First-principles data

Formula, System, Functional, Remark, "Equilibrium defect charge at EF − EV = 0, referenced to the 4H-SiC valence band [e]", q at EF = E_CBM (4H-SiC) [e]
O vacancy near the interface of SiO2 on the (0001) and (000-1) faces of 4H-SiC, "depth 2.6 Å from interface 1 into amorphous SiO2, 4H-SiC Si face (0001), site bonded to 2 Si", r2SCAN meta-GGA, one site in one model; shallow levels aren't counted, 2, 0.00